Computed values

DFT-HSE06 gives the (010) surface of CdZn4S2Te3 (space group Cm) (4.2 Å film) an average nearest-neighbor distance ⟨dNN⟩ of 2.388 Å, a vertical distance between the film's topmost and bottommost nuclei of 3.149 Å and a smallest interatomic separation of 2.264 Å.

HSEsol predicts that the (001) facet of NbVSi (space group #62) (15.7 Å film) has a computed band-gap energy of 0.00 eV.